{"compound": "BeCo2Si", "space_group": "P4/mmm, tetragonal", "method": "r2SCAN meta-GGA", "remark": "without LO-TO splitting", "top zone-centre optical mode [1/cm]": 526}
{"compound": "C7H3F2Bi", "space_group": "P2_1/m, monoclinic", "method": "rVV10", "remark": "without LO-TO splitting", "top zone-centre optical mode [1/cm]": 3169}
{"compound": "Ag2LaO2SbSe2", "space_group": "P4mm, tetragonal", "method": "DFT (PBEsol)", "remark": "without LO-TO splitting", "top zone-centre optical mode [1/cm]": 411}
{"compound": "HfPo", "space_group": "P63/mmc", "method": "HSE06 hybrid DFT", "remark": "without LO-TO splitting", "top zone-centre optical mode [1/cm]": 141}